solid Sn2F4, molecules joined by long bonds, space group C2/c, 4 formula units per primitive cell by r2SCAN+rVV10//rev-vdW-DF2 (remark: the same calculation in rev-vdW-DF2 missed its lab check on differences between like compounds; melting and decomposition are ignored) => log10(p_vap/Pa) at 25 °C -17.5, log10(p_vap/Pa) at 350 °C -0.9, log10(p_vap/Pa) at 400 °C 0.2, log10(p_vap/Pa) at 450 °C 1.2, temperature at which the vapour pressure of the solid reaches 1 Torr 778 K
solid Ru(C5H4Me)2, molecular crystal, space group P21/c, Z = 4 in the primitive cell, hypothetical structure based on the Fe analogue by r2SCAN-D4//rev-vdW-DF2 (remark: the same calculation in rev-vdW-DF2 missed its lab check on differences between like compounds; melting and decomposition are ignored; this method overstates metal-organics' vapor pressures, on average over tenfold) => log10(p_vap/Pa) at 25 °C 1.3, log10(p_vap/Pa) at 75 °C 3.3, log10(p_vap/Pa) at 125 °C 4.8, temperature at which the vapour pressure of the solid reaches 1 Torr 317 K
solid Zr2(NMe2)8, molecular crystal, space group C2/c, Z = 2 in the primitive cell, hypothetical structure based on the Hf analogue by r2SCAN-D4//rev-vdW-DF2 (remark: the same calculation in rev-vdW-DF2 missed its lab check on differences between like compounds; melting and decomposition are ignored; this method overstates metal-organics' vapor pressures, on average over tenfold; a very soft mode may overstate the entropy and pressure) => log10(p_vap/Pa) at -25 °C 0.5, log10(p_vap/Pa) at 25 °C 3.8, log10(p_vap/Pa) at 75 °C 6.1, temperature at which the vapour pressure of the solid reaches 1 Torr 271 K
solid Ti(C5H5)2(CH3Se)2 (CH3Se has SMILES C[Se-]), molecular crystal, space group P41212, 4 formula units per primitive cell by r2SCAN+rVV10//rev-vdW-DF2 (remark: the same calculation in rev-vdW-DF2 missed its lab check on differences between like compounds; melting and decomposition are ignored) => log10(p_vap/Pa) at 25 °C -5.9, log10(p_vap/Pa) at 150 °C 0.5, log10(p_vap/Pa) at 200 °C 2.0, log10(p_vap/Pa) at 250 °C 3.3, temperature at which the vapour pressure of the solid reaches 1 Torr 476 K
solid Cd(Me)2, molecular crystal, SG P21/c, 4 f.u./primitive cell by rev-vdW-DF2 (remark: this method missed its lab check on differences between like compounds; melting and decomposition are ignored; this method overstates metal-organics' vapor pressures, on average over tenfold; this functional's sublimation energies depend on the pseudopotentials) => log10(p_vap/Pa) at -100 °C -0.5, log10(p_vap/Pa) at -50 °C 2.6, log10(p_vap/Pa) at 0 °C 4.5, log10(p_vap/Pa) at 25 °C 5.2, temperature at which the vapour pressure of the solid reaches 1 Torr 214 K
solid Ru(C5H3BrI)(C5H5) (C5H3BrI has SMILES Brc1c[cH-]cc1I), molecular crystal, space group P212121, 4 formula units per primitive cell, hypothetical packing copied from the Fe analogue by PBE0-D4//rev-vdW-DF2 (remark: the same calculation in rev-vdW-DF2 missed its lab check on differences between like compounds; melting and decomposition are ignored; this method overstates metal-organics' vapor pressures, on average over tenfold) => log10(p_vap/Pa) at 25 °C -0.4, log10(p_vap/Pa) at 50 °C 0.9, log10(p_vap/Pa) at 100 °C 2.9, log10(p_vap/Pa) at 150 °C 4.5, temperature at which the vapour pressure of the solid reaches 1 Torr 351 K
solid Al2(dmae)2(Me)4, molecular crystal, space group Pccn, 4 formula units per primitive cell, hypothetical packing copied from the In analogue by PBE0-D4//rev-vdW-DF2 (remark: the same calculation in rev-vdW-DF2 missed its lab check on differences between like compounds; melting and decomposition are ignored; this method overstates metal-organics' vapor pressures, on average over tenfold) => log10(p_vap/Pa) at 25 °C -0.2, log10(p_vap/Pa) at 75 °C 2.3, log10(p_vap/Pa) at 125 °C 4.2, log10(p_vap/Pa) at 175 °C 5.6, temperature at which the vapour pressure of the solid reaches 1 Torr 344 K
solid C3H9B3Cl3N3 (SMILES CN1B(Cl)N(C)B(Cl)N(C)B1Cl), molecular crystal, SG P-1, 4 f.u./primitive cell by rev-vdW-DF2 (remark: this method missed its lab check on differences between like compounds; melting and decomposition are ignored; this functional's sublimation energies depend on the pseudopotentials) => log10(p_vap/Pa) at 25 °C -1.4, log10(p_vap/Pa) at 50 °C -0.1, log10(p_vap/Pa) at 100 °C 2.0, log10(p_vap/Pa) at 150 °C 3.6, temperature at which the vapour pressure of the solid reaches 1 Torr 377 K
solid phase of W4Cl16S4, molecular crystal, SG P21/c, 2 f.u./primitive cell by PBE0-D4//rev-vdW-DF2 (remark: the same calculation in rev-vdW-DF2 missed its lab check on differences between like compounds; melting and decomposition are ignored) => log10(p_vap/Pa) at 0 °C -1.6, log10(p_vap/Pa) at 25 °C -0.2, log10(p_vap/Pa) at 50 °C 1.0, log10(p_vap/Pa) at 100 °C 2.8, temperature at which the vapour pressure of the solid reaches 1 Torr 353 K
solid Sn(iPr-amd)2, molecular solid, Pbca (No. 61), 8 formula units per unit cell by PBE0-D4//rev-vdW-DF2 (remark: the same calculation in rev-vdW-DF2 missed its lab check on differences between like compounds; melting and decomposition are ignored; this method overstates metal-organics' vapor pressures, on average over tenfold) => log10(p_vap/Pa) at 25 °C -0.9, log10(p_vap/Pa) at 100 °C 2.8, log10(p_vap/Pa) at 150 °C 4.5, log10(p_vap/Pa) at 200 °C 5.8, temperature at which the vapour pressure of the solid reaches 1 Torr 357 K
solid phase of Mn(CO)5Cl, molecular solid, orthorhombic Pnma, 4 formula units per unit cell by rev-vdW-DF2 (remark: this method missed its lab check on differences between like compounds; melting and decomposition are ignored; this method overstates metal-organics' vapor pressures, on average over tenfold; this functional's sublimation energies depend on the pseudopotentials) => log10(p_vap/Pa) at -25 °C -0.6, log10(p_vap/Pa) at 25 °C 2.1, log10(p_vap/Pa) at 75 °C 4.0, temperature at which the vapour pressure of the solid reaches 1 Torr 299 K
Cu(acac)2 crystal, molecular crystal, SG P21/c, 2 f.u./primitive cell by r2SCAN-D4//rev-vdW-DF2 (remark: the same calculation in rev-vdW-DF2 missed its lab check on differences between like compounds; melting and decomposition are ignored; this method overstates metal-organics' vapor pressures, on average over tenfold; a very soft mode may overstate the entropy and pressure) => log10(p_vap/Pa) at 25 °C -4.5, log10(p_vap/Pa) at 100 °C -0.1, log10(p_vap/Pa) at 150 °C 2.0, log10(p_vap/Pa) at 200 °C 3.6, temperature at which the vapour pressure of the solid reaches 1 Torr 428 K
solid Hf(C8H13O3)4 (C8H13O3 has SMILES CC([O-])=CC(=O)OC(C)(C)C), molecular crystal, space group I41/a, Z = 2 in the primitive cell, hypothetical structure based on the Zr analogue by r2SCAN+rVV10//rev-vdW-DF2 (remark: the same calculation in rev-vdW-DF2 missed its lab check on differences between like compounds; melting and decomposition are ignored; a very soft mode may overstate the entropy and pressure) => log10(p_vap/Pa) at 25 °C -13.6, log10(p_vap/Pa) at 200 °C -0.6, log10(p_vap/Pa) at 250 °C 1.5, log10(p_vap/Pa) at 300 °C 3.2, temperature at which the vapour pressure of the solid reaches 1 Torr 540 K